## β-Si3N4(0001) with 6.0 OH and 6.0 NH per nm², carrying the product of Ru(chd)(CO)3 → Ru(chd)(CO)2* + CO, reaction Ru(chd)(CO)2* + H2 → RuH(CO)2(chd·H)* (and then RuC8H10O2 leaves to the gas), in-plane cell area 1.50 nm²
optB88-vdW//r²SCAN+rVV10 results
remark: not checked against measurements; the reference surface relaxed to a lower form; the slab has a lower form
ΔE, separated reactants → adsorbed products: -0.43 eV
overall reaction energy, separated reactants to separated products: 0.46 eV
desorption energy of the gaseous by-product: 0.89 eV

## dried a-SiO$_2$ substrate with strained Si exposed at the surface and free OH at 1.4 groups/nm², reaction Ru(EtCp)2 → RuC14H17* + H* (Ru(EtCp)2 = bis(ethylcyclopentadienyl)ruthenium) at a full inhibitor layer of aniline (bound by aniline → C6H6N* + H*; 1.4 per nm²), less one molecule per cell,, in-plane cell area 1.45 nm²
r²SCAN+rVV10 results
remark: an unconfirmed saddle; one patch of a glass that a learned potential made; the slab has a lower form
transition-state H–O distance (reacting atoms): 2.20 Å
transition-state C–Si distance (reacting atoms): 1.92 Å
transition-state O–Si distance (reacting atoms): 2.46 Å
transition-state C–H distance (reacting atoms): 1.11 Å

## TiN(100) (clean surface), MoCl5 adsorbed on a full inhibitor layer of CF3C2H4SH (bound by CF3C2H4SH → C3H4SF3* + ½ H2; 5.6 per nm²), cell footprint 1.78 nm², gas pressure set to 10 Pa
transition-state theory on optB88-vdW//r²SCAN+rVV10 results
remark: not checked against measurements; with estimated vibrations
log10 θ$_{eq}$ of the intact molecule at 400 °C, neglecting reactions: -10.4

## surface-hydroxylated (-111)-oriented monoclinic HfO$_2$ carrying 2.3 terminally bound and 2.3 bridged OH per nm², reaction O-H* + MoCl5 → O-MoCl4* + HCl (with that O pulled off the surface), in-plane cell area 1.31 nm²
optB88-vdW//r²SCAN+rVV10 results
remark: r2SCAN+rVV10 missed its lab check on barriers; a lower path may exist; includes a rearrangement of the surface; other bonds change too
activation energy from the adsorbed state: 1.35 eV

## bare Ru(0001) surface, reaction C4H10N* → C4H9N + H* at a full inhibitor layer of butylamine (bound by BuNH2 → C4H10N* + ½ H2; 2.5 per nm²), in-plane cell area 1.57 nm²
transition-state theory on r²SCAN+rVV10 results
remark: this method missed its lab check on layers' densities and losses
forward activation energy from the Arrhenius equation at 250 °C: 0.56 eV
logarithmic forward prefactor log10(ν$_f$/s⁻¹) at 250 °C: 13.6
log10 of the forward reaction rate constant in s⁻¹, T = 250 °C: 8.3
log10 k$_r$ (reverse reaction, k$_r$ in s⁻¹) at 250 °C: 6.3
Arrhenius activation energy for product desorption into the gas phase at 250 °C: 1.70 eV
log10 of the prefactor of desorption of the gaseous product in s⁻¹ at 250 °C: 19.2

## Cu2O(100) with 5.6 bridging OH per nm² (a model of copper's native oxide), carrying the product of Mo(C6H6)2 → C12H11Mo* + H* (by C-H scission), H2 adsorbed, in-plane cell area 1.43 nm²
rev-vdW-DF2//r²SCAN+rVV10 results
remark: not checked against measurements; the precursor's own reaction is doubtful
adsorption energy for molecular (undissociated) adsorption, negative if favorable: -0.10 eV

## Si(100)-(2×1), with one H on each dimer atom, carrying the product of MoOCl4 → MoOCl3* + Cl* (opening one of the surface's Si-Si bonds), reaction MoCl3(μ-O)* + H2 → MoHCl2(μ-O)* + HCl, 1.18 nm² cell
r²SCAN+rVV10 results
remark: not checked against measurements; a lower path may exist; the precursor's own reaction is doubtful
activation energy from the adsorbed state: 0.95 eV
transition-state energy relative to the separated reactants: 0.89 eV
largest on-path barrier, referenced to a local minimum along the path: 1.19 eV

## bare W(110) surface, H2 adsorbed on a full inhibitor layer of pyrrole (bound by pyrrole → C4H4N* + ½ H2; 4.7 per nm²), in-plane cell area 1.48 nm²
rev-vdW-DF2//r²SCAN+rVV10 results
remark: r2SCAN+rVV10 missed its lab check on layers' densities and losses
adsorption energy for molecular (undissociated) adsorption, negative if favorable: -0.13 eV